| Formula | Space group | Case | Method | Result |
|---|---|---|---|---|
| AlNbTiC | P-3m1 | P-3m1 order with 17% unlike pairs | r2SCAN | density 5.260 g/cm³; mean distance to the nearest neighbour 2.322 Å; lattice constant a 3.073 Å; lattice constant c 27.75 Å |
| Mo₂S₂SeTe | P3m1 | - | PBE+D3(BJ) | volume 19.4 Å³/atom |